Calculated properties

According to rev-vdW-DF2, PbSe (lead(II) selenide) (C2/m, monoclinic) has a bulk modulus of 23 GPa. When PbSe (cubic, Fm-3m) is measured, the bulk modulus is 54 GPa (from single-crystal elastic constants).
At the SevenNet-0 (machine-learned potential) level, Mn6Co5Ni (Immm) shows a shear modulus (Hill average) of 27.92 GPa, a Young's modulus (Hill average) of 76.97 GPa, a Poisson's ratio (Hill average) of 0.379, a longitudinal speed of sound in a polycrystal of 4.319 km/s, a transverse speed of sound in a polycrystal of 1.910 km/s and an elastic Debye temperature of 277.7 K.